Calculations on RuRh₂In₃ intermetallic in P4/mmm with MACE-MPA-0 (machine-learned potential) yield a polycrystalline shear modulus in the Voigt-Reuss-Hill approximation of 60.91 GPa, a Hill-averaged Young's modulus of 160.3 GPa, a single-crystal elastic constant C11 of 200.0 GPa, a single-crystal elastic constant C12 of 116.7 GPa, a single-crystal elastic constant C13 of 118.9 GPa and a single-crystal elastic constant C33 of 196.7 GPa. With vdW-DF2, we obtain for LaRuPtSi2 in P4/nmm a heat of formation of -0.84 eV per atom. Calculations on Heusler GdAg₂In (sheared by +6.75% between the [110] and [001] axes) with PET-OMat-S (machine-learned potential) yield a strain energy per atom of 10.59 meV per atom and a shear stress component of 2.360 GPa. With TASK, we obtain for BaAl2TiO6 in P4/mmm a harmonic mean of the directional hole effective masses of 1.974 mₑ. Measurements on unstrained Se (hexagonal, P3121) find a band gap of 1.77 eV. With rev-vdW-DF2, we obtain for Se in C222₁ (-1% [010] uniaxial strain) a computed band gap of 0.74 eV. Calculations on γ-TaNO with DFT-r2SCAN yield a shortest O nearest-neighbour distance of 1.914 Å and a maximum first-shell O–neighbour separation r_max of 1.978 Å. Calculations on NiVO4 in C2/m with PBEsol+DMFT yield a computed band gap of 0.00 eV. With DSH, we obtain for Ag3 C6 K1 N6 Zn1 in P312 a computed band gap of 5.82 eV. When unstrained SiO2 (quartz, P3121) is measured, the refractive index is 1.543 (single crystal, at 755 nm). With DFT-PBEsol, we obtain for quartz (SiO₂) in P3₂21 (sheared by +1.2% between the [112̄0] and [0001] axes) a strong optical absorption onset E_onset at 10 μm⁻¹ of 7.508 eV, a R at 589 nm of 5.390 %, a n(589 nm) of 1.605, an imaginary refractive index (589 nm) of 0.000, a n(193 nm) of 1.812 and an imaginary refractive index (193 nm) of 0.001. With PBEsol+DMFT, we obtain for Y₃FeMg₅ intermetallic in P6̄2m (remark: not the ground state) a largest persistent d-electron local moment in the paramagnet of 1.914 μ_B, a maximum instantaneous local moment of a d shell of 2.283 μ_B and a quasiparticle mass enhancement of 2.527. With DFT-HSE06, we obtain for O1 Se1 Zn2 in P4̄m2 (remark: doubtful) a harmonic mean of the directional hole effective masses of 0.594 mₑ. With DFT (LDA), we obtain for HfIr₇ intermetallic in Fm3̄m a DOS near EF (about ±0.2 eV) of 0.710 states/eV per atom.